Computed values

monoclinic dimolybdenum trisulfide in #11 by optB88-vdW => unit cell dimension a 6.149 Å, length of lattice vector b 3.216 Å, unit cell dimension c 8.688 Å, lattice angle β 102.53 degrees